Calculated properties

β-Si3N4(0001) precovered with 6.0 F nm⁻² and 6.0 NH nm⁻², with a further 2.7 HF nm⁻² adsorbed (1.50 nm² supercell) was studied in r²SCAN+rVV10 (remark: a rebuilt layer, which a real surface needn't reach), where its number of broken back bonds per cell equals 3.